DFT results

We ran MACE-MPA-0 (machine-learned potential) on Ru2CuAl6 (Immm, no. 71) and found that its Voigt–Reuss–Hill shear modulus is 35.44 GPa, its isotropic Young's modulus in the Voigt–Reuss–Hill (VRH) scheme is 95.36 GPa, its Poisson's ratio from the Hill-averaged bulk and shear moduli is 0.345, its isotropic aggregate V_P is 5.625 km/s, its aggregate shear-wave velocity V_S is 2.734 km/s and its Debye temperature from elastic constants is 358.2 K.